Computed values

Crystal & Space group & System & Method & Result \\
\hline
AlGaInP3 & Imm2 & - & PBEsol & volume per atom 21.9 Å³ per atom \\
Li2HfO3 & C2/m & +3% biaxial strain in the (001) plane, other dimensions held & HSE06@PBE & calculated electronic band gap 5.92 eV \\